compound & space group & case & method & remark & ionization energy [eV] \\
\hline
TiO$_{2}$ & - & thin (001)-oriented layer, about 7 Å thick, with V for the outermost Ti & PBEsol & - & 5.1 \\
Ag$_2$BeI$_4$ (101) surface & I-42m & slab thickness = 11.2 Å & SCAN+rVV10 & - & 6.3 \\
GaAl$_{3}$N$_{2}$P$_{2}$ (010) surface & Cm & 6.9 Å film & PBEsol & - & 5.3 \\
Al$_{2}$SbBi & - & thin (110)-oriented layer, about 9 Å thick & LDA & - & 4.8 \\
BaGaSnH (11-20) surface & P3m1 & 4.5 Å film & HSE06 & - & 3.9 \\
CaZnO2 & Pnma & (001) surface, 10.7 Å film & r²SCAN+D3(BJ)-ATM & - & 6.1 \\
P$_{2}$WO$_{8}$ & - & N-for-P substitution (NP) in a sheet, 1 in 6 & HISS & doubtful & 11.8 \\
CdMn2Br6 & C2/m & sheet, 1 layer & rev-vdW-DF2 & - & 6.2 \\
Sr$_{2}$In$_{2}$O$_{5}$ & - & thin (100)-oriented layer, about 14 Å thick (on the ordered crystal's own axes), with Pb for the outermost Sr & HISS & - & 5.8 \\
NaH (001) surface & Fm-3m & 7.2 Å film & r²SCAN+D3(BJ) & - & 4.4 \\
NaNiO$_{2}$ (010) surface & Pmmn & 9.0 Å film & HSE06 & - & 5.2 \\
Si$_{2}$CGe (110) surface & Fmm2 & 13.0 Å film & r2SCAN & - & 4.8 \\
CaSn$_{2}$S$_{3}$ (110) surface & I4/mmm & 11.4 Å film & r2SCAN & - & 4.5 \\
YSiTe$_{3}$ & - & neutral Si-on-Te antisite (SiTe) in a sheet, 40-atom cell & PBEsol & - & 5.4 \\
Bi$_{2}$STeI$_{2}$ & - & neutral S-on-Te antisite (STe) in a sheet, 36-atom cell & HSE06 & doubtful & 6.6 \\
B4P2AsSb & Cm & (010) surface, 5.0 Å film & HSE06 & - & 5.7 \\